Calculated properties

DFT (r2SCAN) run on LaAgOS (P4bm) finished: F_vib(50 K) = 35 meV/atom, F_vib(100 K) = 31 meV/atom, F_vib(200 K) = 11 meV/atom, F_vib(298 K) = -20 meV/atom, F_vib(600 K) = -154 meV/atom, F_vib(1000 K) = -391 meV/atom